Simulation summary

Al1 In2 P2 Sb1(112̄0) surface [P3̄m1], 3.8 Å slab by PBEsol => surface energy 0.54 J/m2
Ge3 Pd3 Pt1 Si1 [Imm2] by r2SCAN => calculated Eg 0.00 eV
InBr [Cmcm], Cd substituting for In, 1 in 12 by PBEsol (remark: doubtful) => total spin magnetic moment of the cell 0.000 μB, maximum local spin moment 0.000 μB
Pd2 Pt1 [P3̄m1], ruthenium-for-palladium substitution (Ru_Pd) (next to 12 Pd), 1 out of 16 by PBE => cell length a 2.781 Å, unit-cell edge length c 13.71 Å, ⟨dNN⟩ (dopant site, 12-fold coordination) 2.758 Å, per-atom volume change ΔV/V0 -0.484 %
WMoTe4 [Cm] by PBE0@PBE => calculated Eg 1.86 eV
Pb2SeS [P4/mmm] by LDA => volume 25.8 A^3/atom
Bi1 Cu1 O1 Te1 [P4/nmm] by PBE (remark: doubtful) => DOS within ~0.2 eV of EF 0.075 states/eV per atom
Co1 Mn1 Ni1 Pt1, film, in (110) orientation,, thickness: approx. 8 Å, indexing: ordered cell, substitution: W for outermost Mn by PBEsol => DOS within ~0.2 eV of EF 1.167 states/eV per atom, spin polarization near EF -29.84 %, maximum local spin moment 2.607 μB
C2 Mo1 Ta1 [P6̄m2] by SevenNet-l3i5 (machine-learned potential) => min. optical phonon freq. at Γ (imag. as negative) 145.6 cm-1
ordered Ta₀.₅Nb₀.₅C [R3̄m], vanadium-for-niobium substitution, 1 out of 7 by PBEsol => DOS within ~0.4 eV of EF 0.347 states/eV per atom
Cd1 Pb4 S1 Te4 [R3m] by PBEsol => calculated minimum direct band gap 0.558 eV
Lu1 Nb1 O8 Sc1 Ta1 [P2] by r2SCAN (remark: doubtful: it includes the strain energy of another functional's geometry) => ΔEf -3.47 eV per atom
F1 Mg1 N1 Zn1(112̄0) surface [P6̄m2], 7.0 Å slab by LAK (remark: doubtful: it includes the strain energy of another functional's geometry) => surface energy 0.68 J/m2
Mg1 O3 Zn2 [I4̄m2], lanthanum-for-magnesium substitution (La_Mg), 1 out of 5 by PBEsol (remark: doubtful) => unit-cell edge length c 13.62 Å
anti-NiAs-type niobium mononitride(112̄0) surface, 8.9 Å slab by LDA (VWN) => DOS within ~0.2 eV of EF 0.420 states/eV per atom
Ir1 Ru1(112̄0) surface [R3̄m], 6.8 Å slab by revPBE => DOS within ~0.2 eV of EF 1.398 states/eV per atom
Lu [P63/mmc], (11-20) surface, 5.3 Å film by PBE => DOS within ~0.2 eV of EF 1.911 states/eV per atom
zinc metastannate [C2/m] by PBEsol+D3 (remark: doubtful) => harmonic mean of the directional hole effective masses 3.000 m₀
Hf1 Si1 Ti1(001) surface [Cmcm], 10.7 Å slab by PBE => workfunction 3.47 eV
S4 Sn1 Zr1(110) surface [Imma], 7.6 Å slab by LDA => calculated Eg 0.86 eV
InGaSe2 [Pm], Zn substituting for Ga (site 3 of 4), 1 in 8 by PBE+D3(BJ) => energy of substitution 0.61 eV
fcc cobalt by PBE => cell length a 3.528 Å, mass density 8.911 g/cm^3, average nearest-neighbor distance 2.495 Å, shortest interatomic distance d_min 2.495 Å [experiment: a = 3.544 Å (γ (β), face-centered cubic), density = 8.7 g/cm³ (β, fcc (A1), 291 K)]
rock-salt hafnium monocarbide(110) surface [Fm3̄m], 9.9 Å slab by PBE => workfunction 3.52 eV [experiment: HfC (Fm-3m): work function = 3.4 eV]
Bi3 Sb1 Se1 Te5(010) surface [Cm], 6.5 Å slab by LDA (remark: doubtful: the cells may differ in a second way, such as a distortion that only some of them made, so their differences needn't come from the stated change) => ionisation energy 4.84 eV
Al1 As1 Ga2 P2 [P3m1], tin-for-phosphorus substitution (Sn_P) (next to 1 Al and 3 Ga), with 25% tin by LDA (remark: doubtful) => total spin magnetic moment of the cell 0.306 μB, maximum local spin moment 0.104 μB
Br1 Mo1 S1 [F4̄3m] by PBE => volume 21.2 A^3/atom
bismuth selenoiodide(010) surface [Pnma], 4.2 Å slab by HSE06@PBE => ionisation energy 6.64 eV [experiment: BiSeI (Pnma): ionisation energy = 6.3 eV (approximate; BiOI contamination observed on sample surface)]
Ta2WReS8 [Pmm2] by PBE+D3(BJ) => DOS within ~0.4 eV of EF 0.217 states/eV per atom
Co2 Fe1 Ni3(100) surface [C2/m], 8.0 Å slab by PBEsol => DOS within ~0.2 eV of EF 1.142 states/eV per atom, spin polarization near EF -72.86 %, maximum local spin moment 2.829 μB
Pb7 S6 Se1 [C2/m] by r2SCAN => cell length a 18.51 Å, cell length b 4.245 Å, unit-cell edge length c 10.40 Å, mass density 7.550 g/cm^3, average nearest-neighbor distance 2.986 Å, conventional unit cell angle β 112.0 degrees
TiSi [Cmmm], (100) surface, 9.0 Å film by PBEsol => surface energy 1.78 J/m2
niobium monohydride, film, in (001) orientation,, thickness ~8 Å, Cl replacing the outermost H atoms by PBEsol => DOS within ~0.2 eV of EF 1.137 states/eV per atom